{"compound": "Sc2InAl2N5 (scandium indium aluminum nitride)", "space_group": "R-3m, #166", "system": "V_Al^×, simulation box of 40 atoms", "method": "DFT (PBEsol)", "remark": "doubtful: the moment doesn't fit the electron count, so bands are partly filled on this k-mesh", "net spin moment of the cell [μB]": 1.26, "largest spin moment on one atom [μB]": 0.130}